Calculated properties

Formula, Case, Theory, Remark, Result
clean anatase TiO₂(001), "etch step CH3F(g) → CH3 (on 1 O) + F (on 1 Ti), with the surface's Ti-O parted (CH3F breaking its C-F bond), simulation cell with a 1.28 nm² cross-section parallel to the surface", rev-vdW-DF2//r2SCAN+rVV10, "not checked against measurements; a higher saddle may lie on the way; the saddle covers only a later part of the step; the surface is metastable, as it has a lower form", forward activation barrier starting from the adsorbed reactant 1.15 eV; apparent activation barrier relative to the separated reactants 0.60 eV
amorphous Si3N4 with 4.3 F and 4.3 NH per nm², "etch step (*N)SiF3 + Cl(g) → *N• + SiClF3(g) (Cl• breaking the last Si-N back bond, from the Si side; once the site has reacted with 2 HF), initial bond lengths at one Si site: Si–F 1.57, 1.58, 1.58 Å, Si–N 1.67 Å, cell area 1.16 nm²", rev-vdW-DF2//r2SCAN+rVV10, "r2SCAN+rVV10 missed its lab check on barriers; a higher saddle may lie on the way; its edge-sharing tetrahedra may be unusually reactive; one patch of a glass that a learned potential made; one site of one small amorphous model; semilocal DFT tends to lower or remove radicals' barriers; the surface is metastable, as it has a lower form", "forward activation barrier starting from the adsorbed reactant 1.11 eV; overall activation energy with desorption included, taken as the largest climb from any state to a later one 1.49 eV"
OH-terminated α-cristobalite SiO₂(101) with 4.9 OH nm⁻² as single silanols, "reaction Si-O-H* + AlMe3 → Si-O-AlMe2* + CH4 (next cycle's ligand exchange; following O-H* + SiCl4 → O-SiCl3* + HCl and then O-SiCl3* + H2O → O-SiCl2(OH)* + HCl and then O-SiCl2(OH)* + H2O → O-SiCl(OH)2* + HCl and then O-SiCl(OH)2* + H2O → O-Si(OH)3* + HCl; the grafted Si is bonded to one O of the surface), calculated in a cell of 1.63 square nanometers", HSE06-D3(BJ)//r2SCAN+rVV10 with a ωB97M-V cluster correction, r2SCAN+rVV10 missed its lab check on barriers, E(TS) − E(adsorbed reactants) 0.63 eV; transition state energy ETS referenced to the non-interacting reactants -0.55 eV; reverse barrier from the adsorbed products 1.73 eV
"Ge(100)-(2×1) with one OH and one H per dimer, all OH on the same side of the dimer row", "reaction O-H* + Sn(NMe2)4 → O-Sn(NMe2)3* + HNMe2 (first ligand exchange), cell cross-section 1.28 nm² parallel to the surface", r2SCAN+rVV10, this method missed its lab check on barriers, "surface reaction barrier from the adsorbed reactant, E_act 0.03 eV; relative energy of the transition state (zero = separated reactants) -1.15 eV; reverse barrier from the adsorbed products 0.44 eV; overall reaction barrier, maximum energy rise from any state to a subsequent state, including product desorption 0.46 eV"
clean Si(100) p(2×2) with buckled dimers, "reaction SiH2Cl2 → SiH2Cl* + Cl* (dissociative adsorption), calculated in a cell of 1.18 square nanometers", HSE06-D3(BJ)//r2SCAN+rVV10, r2SCAN+rVV10 missed its lab check on barriers; a barrierless path may exist, E(TS) − E(adsorbed reactants) 0.05 eV; transition state energy ETS referenced to the non-interacting reactants -0.54 eV; Ea (reverse) 1.96 eV; effective activation barrier E_eff (maximum height of any state above any preceding state) 0.05 eV
(101̄0) surface of ruthenium carrying 9.8 O per nm² on the terrace, "etch step *RuO + *O → RuO2(g) (the Ru is an adatom, and takes O from the terrace), simulation cell with a 0.92 nm² cross-section parallel to the surface", r2SCAN+rVV10, not checked against measurements; another form of the site takes a further ligand with no barrier; r2SCAN+rVV10's magnetism here may be an artefact, Ea 0.29 eV; reverse barrier from the adsorbed products 0.28 eV
bare AlN (101̄0) surface, "reaction AsH3(g) → AsH2* + H* (dissociative adsorption; AsH2 goes to the Al atom and H to the N atom) at two top atoms that face each other across a trough (bare Al and bare N), calculated in a cell of 1.23 square nanometers", HSE06-D3(BJ)//r2SCAN+rVV10, r2SCAN+rVV10 missed its lab check on barriers, E(TS) − E(adsorbed reactants) 0.30 eV; transition state energy ETS referenced to the non-interacting reactants -0.85 eV; Ea (reverse) 1.33 eV
sixfold-coordinated site on the α-AlF₃ (011̄2) surface, "ligand transfer F* + AlH(CH3)2 → H* + AlF(CH3)2, which hands H to a top Al atom (originally bonded to 6 F), simulation cell with a 1.92 nm² cross-section parallel to the surface", ωB97M-V//r2SCAN+rVV10, r2SCAN+rVV10 missed its lab check on barriers; a higher saddle may lie on the way; a lower path may exist, "activation energy from the initial state 1.07 eV; apparent activation barrier relative to the separated reactants -0.68 eV; reverse barrier from the adsorbed products 2.14 eV; overall activation energy with desorption included, taken as the largest climb from any state to a later one 2.81 eV"
"3C-SiC(001) (2×1), H-covered apart from the site", "reaction C2H2(g) → C2H2* (addition to dangling bonds; one C atom bonds to the bare site) at a bare Si atom, adjacent Si-H group, surface supercell of 1.52 nm²", r2SCAN+rVV10, this method missed its lab check on barriers, "surface reaction barrier from the adsorbed reactant, E_act 0.11 eV; relative energy of the transition state (zero = separated reactants) -0.07 eV; energy barrier of the reverse step 1.07 eV; ΔE‡_overall, largest rise from any state to a subsequent one 0.11 eV"
TiSi₂O₆ with an amorphous structure, "reaction Si-O + NH3 → Si-NH2 + H-O of one molecule with one Si-O bond, bond with the minimum transition-state energy among those sampled", PBE0-D3(BJ) on r2SCAN+rVV10 geometries, "barely checked against measurements; a learned potential made the glass; probably about 0.2 eV too low, to judge by coupled cluster on molecules; the search is unsure in glasses with a metal; includes the molecule's move from another atom, where it may react more easily", barrier height from the molecule's lowest-energy configuration adjacent to the bond 0.99 eV
HfSiO₄ with an amorphous structure, "reaction Si-O + CH3OH → Si-OCH3 + H-O of one molecule with one Si-O bond, attack on Si with 4 O ligands, at one bond of length 1.62 Å selected for a low TS, leaving O attached to 1 Si and 2 Hf at 93° and 171° relative to the bond", PBE0-D3(BJ) on r2SCAN+rVV10 geometries, "barely checked against measurements; a learned potential made the glass; other bonds change too; probably about 0.2 eV too low, to judge by coupled cluster on molecules; the search is unsure in glasses with a metal; the highest of 2 saddles; includes the molecule's move from another atom, where it may react more easily; the attacked bond doesn't fully break; a higher saddle may lie on the way", barrier height from the molecule's lowest-energy configuration adjacent to the bond 1.33 eV
Cu(111) clean surface, "reaction Ti(NMe2)3* → Ti(NMe2)2* + NMe2* (further dissociation; following Ti(NMe2)4 → Ti(NMe2)3* + NMe2*; the grafted Ti is bonded to three Cu of the surface), cell cross-section 0.88 nm² parallel to the surface", r2SCAN+rVV10, not checked against measurements; a structure isn't fully relaxed; the saddle may be that of another motion, Ea 1.52 eV; energy barrier of the reverse step 0.11 eV
clean GaAs(110), "reaction AsH3(g) → AsH2* + H* (dissociative adsorption; AsH2 goes to the Ga atom and H to the Bi atom) at two bonded surface atoms (bare Ga and bare Bi), 1.35 nm² cell", RPBE//r2SCAN+rVV10, r2SCAN+rVV10 missed its lab check on barriers, "surface reaction barrier from the adsorbed reactant, E_act 0.97 eV; relative energy of the transition state (zero = separated reactants) 0.96 eV; energy barrier of the reverse step 0.46 eV"
LaF₃ (0001) surface, "ligand transfer F* + TaCl5 → Cl* + TaFCl4, which hands Cl to a top La atom (originally bonded to 9 F), simulation cell with a 1.33 nm² cross-section parallel to the surface", r2SCAN+rVV10, this method missed its lab check on barriers; a higher saddle may lie on the way; a lower path may exist; other bonds change too; the saddle may be that of another motion, "forward activation barrier starting from the adsorbed reactant 0.72 eV; apparent activation barrier relative to the separated reactants -1.18 eV; reverse barrier from the adsorbed products 1.28 eV; overall activation energy with desorption included, taken as the largest climb from any state to a later one 1.99 eV"
"bare silicon (001) wafer surface, 2×1 reconstructed", "reaction SiH2Cl2(g) → SiHCl2* + H* (dissociative adsorption; SiHCl2 goes to the Sb atom and H to the Si atom) at the two atoms of one dimer (bare Si and bare Sb), cell cross-section 2.36 nm² parallel to the surface", RPBE//r2SCAN+rVV10, r2SCAN+rVV10 missed its lab check on barriers; a bare dimer is flat rather than buckled in some state; a lower path may exist; the saddle covers only part of the step, "surface reaction barrier from the adsorbed reactant, E_act 0.35 eV; relative energy of the transition state (zero = separated reactants) 0.52 eV"
clean (111) face of Y₂O₃ in the bixbyite structure, "etch step SOCl2(g) → Cl (on 3 Y) + SOCl (on 1 O and 1 Y) (SOCl2 breaking its S-Cl bond), computational cell spanning 1.94 nm² in the surface plane", r2SCAN+rVV10, not checked against measurements; no saddle was found; the barrier from the intact adsorbed state is unknown, activation energy relative to the start of the reaction path 0.00 eV